Calculated properties

o-hafnia (Pca21), phosphorus interstitial defect (P_i)
functional: the study of a defect (r2SCAN, against HSE06's band edges)
defect's formation energy in mid-gap, under the growth that favours it: 4.88 eV
interstitial's formation energy in mid-gap, from its element: 4.88 eV

Ca7SnN6 (Ibam), vanadium dopant on a tin site
functional: the study of a defect (r2SCAN, against HSE06's band edges)
defect's formation energy in mid-gap, under the growth that favours it: -0.20 eV

CdZnSi2P4 (I-4), germanium dopant on a phosphorus site (Ge_P)
functional: the study of a defect (r2SCAN, against HSE06's band edges)
defect's formation energy in mid-gap, under the growth that favours it: 1.16 eV

BiNbO4 (Pnna), interstitial Co
functional: the study of a defect (r2SCAN, against HSE06's band edges)
defect's formation energy in mid-gap, under the growth that favours it: -0.30 eV
interstitial's formation energy in mid-gap, from its element: -0.31 eV

Mg4ZnSe5 (R3m), tin dopant on a selenium site (Sn_Se)
functional: the study of a defect (r2SCAN+rVV10, against HSE06's band edges)
defect's formation energy in mid-gap, under the growth that favours it: 3.22 eV

CuZn2AlSe4 (I-42m), interstitial P
functional: the study of a defect (r2SCAN, against HSE06's band edges)
defect's formation energy in mid-gap, under the growth that favours it: 3.22 eV
interstitial's formation energy in mid-gap, from its element: 3.11 eV

2H-tungsten diselenide (P63/mmc), vanadium dopant on a tungsten site
functional: the study of a defect (r2SCAN+rVV10, against HSE06's band edges)
defect's formation energy in mid-gap, under the growth that favours it: -0.13 eV

monoclinic gallium(III) oxide, silver dopant on a gallium site (Ag_Ga)
functional: the study of a defect (r2SCAN, against HSE06's band edges)
defect's formation energy in mid-gap, under the growth that favours it: 2.59 eV

Ba3SiS5 (Pnma), carbon dopant on a sulfur site (C_S)
functional: the study of a defect (r2SCAN+rVV10, against HSE06's band edges)
defect's formation energy in mid-gap, under the growth that favours it: 3.92 eV

olivine-type Er2ZnS4, calcium dopant on an erbium site (Ca_Er)
functional: the study of a defect (r2SCAN, against HSE06's band edges)
defect's formation energy in mid-gap, under the growth that favours it: 0.00 eV
defect's formation energy in mid-gap on its cheapest site, under the growth that favours it: 0.00 eV

HfTi3O8 (P2/c), copper dopant on a titanium site (Cu_Ti)
functional: the study of a defect (r2SCAN, against HSE06's band edges)
defect's formation energy in mid-gap, under the growth that favours it: 1.51 eV
defect's formation energy in mid-gap on its cheapest site, under the growth that favours it: 1.08 eV

AlS (aluminum monosulfide) (R3m), nitrogen interstitial defect (N_i)
functional: the study of a defect (r2SCAN+rVV10, against HSE06's band edges)
defect's formation energy in mid-gap, under the growth that favours it: 2.99 eV
interstitial's formation energy in mid-gap, from its element: -0.37 eV

SrGa2O4 (P21/c), Ni on Ga's site
functional: the study of a defect (r2SCAN, against HSE06's band edges)
defect's formation energy in mid-gap, under the growth that favours it: 0.79 eV

Sr4Bi2O (I4mm), titanium dopant on a strontium site (Ti_Sr)
functional: the study of a defect (r2SCAN+rVV10, against HSE06's band edges)
defect's formation energy in mid-gap, under the growth that favours it: 0.79 eV
defect's formation energy in mid-gap on its cheapest site, under the growth that favours it: 0.79 eV

MgTe (magnesium telluride) (F-43m), lithium dopant on a magnesium site (Li_Mg)
functional: the study of a defect (r2SCAN+rVV10, against HSE06's band edges, with one trapped carrier's self-interaction removed)
defect's formation energy in mid-gap, under the growth that favours it: 0.14 eV

β-cadmium diphosphide, manganese dopant on a phosphorus site (Mn_P)
functional: the study of a defect (r2SCAN, against HSE06's band edges)
defect's formation energy in mid-gap, under the growth that favours it: 2.28 eV
defect's formation energy in mid-gap on its cheapest site, under the growth that favours it: 2.28 eV